Simulation summary

transition-state theory on HSE06-D3(BJ)//r2SCAN+rVV10 gives the reaction O-H* + Zr(NMe2)4 → O-Zr(NMe2)3* + HNMe2 (Zr(NMe2)4 = tetrakis(dimethylamido)zirconium) at a full inhibitor layer of acetic acid (bound by AcOH + OH* → C2H3O2* + H2O; 3.4 per nm²), less one molecule per cell, on amorphous SiO2 with 4.1×10¹⁴ OH/cm² (1.45 nm² surface unit cell, gas-phase pressure of 10 Pa) (remark: not checked against measurements; from a constrained structure, not a true saddle; one patch of a glass that a learned potential made; the slab has a lower form; with estimated vibrations) an activation energy for reaction out of the adsorbed state from the Arrhenius equation at 250 °C of 0.04 eV, a decadic logarithm of the rate coefficient in s⁻¹ for reaction out of the adsorbed state at 250 °C of 12.7, a log10 of the back-reaction rate constant in s⁻¹ at 250 °C of 0.0 and a base-10 logarithm of the reactive sticking coefficient, 250 °C of -1.8.